formula; case; theory; remark; energy of the segregated solute minus that of the solute on a substitutional site in bulk Mo [eV]
Ta solute at the Σ13 (510)/[001] symmetrical tilt grain boundary of bcc Mo; on a Mo site at a distance of 2.2 Å from the grain boundary plane, 1 solute atom per 0.76 nm² of boundary; r2SCAN meta-GGA; this method missed its lab check; 0.08
Si segregated to the coincidence interface between Mo(001) and TiN(001); Mo-site substitutional solute 1.8 Å off the interface plane, 1 solute per 0.79 nm², 8:9 surface-cell ratio, 45° in-plane rotation, TiN under -0.7% and -0.7% strain; r2SCAN meta-GGA; "not checked against measurements; an idealized interface, with no sites tried inside the TiN"; -1.86